Formula  Symmetry  Case  Method  Remark  Result
monoclinic Mg2Pt3O8  C2/m  electrons in the conduction band  r2SCAN with spin–orbit coupling  -  Seebeck coefficient S at T = 900 K and doping concentration 1e+18 cm⁻³ -784 μV/K; Seebeck coefficient S at T = 900 K and doping concentration 1e+19 cm⁻³ -586 μV/K; Seebeck coefficient S at T = 900 K and doping concentration 1e+20 cm⁻³ -388 μV/K; Seebeck coefficient S at T = 900 K and doping concentration 1e+21 cm⁻³ -189 μV/K
monoclinic BaAu2(SO4)4  C2/m  -  r2SCAN meta-GGA  without LO-TO splitting  highest-frequency Γ mode without LO–TO splitting 1309 cm-1
hexagonal BaCa2In6O12  P-6  electrons in the conduction band  r2SCAN with spin–orbit coupling  -  Seebeck coefficient S at T = 900 K and doping concentration 1e+18 cm⁻³ -473 μV/K; Seebeck coefficient S at T = 900 K and doping concentration 1e+19 cm⁻³ -278 μV/K; Seebeck coefficient S at T = 900 K and doping concentration 1e+20 cm⁻³ -111 μV/K
tetragonal Sr2NiRhO6  I4/m  evaluated at temperature T = 300 K  r2SCAN+U  -  50% thermal conductivity accumulation frequency at 100 nm grain size 98 cm-1; 90% thermal conductivity accumulation frequency at 100 nm grain size 379 cm-1
orthorhombic K2PdS2  Immm  -  r2SCAN meta-GGA  -  vibrational Helmholtz free energy at 50 K 30 meV atom⁻¹; vibrational Helmholtz free energy at 100 K 26 meV atom⁻¹; vibrational Helmholtz free energy at 200 K 6 meV atom⁻¹; vibrational Helmholtz free energy at 298 K -25 meV atom⁻¹; vibrational Helmholtz free energy at 600 K -162 meV atom⁻¹; vibrational Helmholtz free energy at 1000 K -403 meV atom⁻¹
rhombohedral Ca6N2Te3  R-3c  -  r2SCAN+rVV10 and r2SCAN  -  mean energy of the longitudinal polar phonons 39 meV
orthorhombic Ba4Te3Se  Cmmm  evaluated at temperature T = 600 K  r2SCAN+rVV10  -  phonon thermal conductivity in the a direction inside one 100 nm grain 1.8 W/m-K; intragranular κ_lat along the b axis (grain size 100 nm) 1.6 W/m-K; lattice thermal conductivity along the c axis within a single 100 nm grain 1.8 W/m-K
tetragonal NaAlO2  P4_12_12  -  r2SCAN meta-GGA  -  frequency of the strongest IR mode 821 cm-1; integrated intensity of the strongest infrared absorption band 750 km/mol; total intensity of the IR-active modes 1975 km/mol; frequency of the highest polar LO mode 930 cm-1